DFT results

* rhodium diantimonide [P-1]: r²SCAN+D4 formation enthalpy -0.32 eV/atom
* In₂GeSe [I-42d]: r²SCAN+rVV10 formation enthalpy -0.31 eV/atom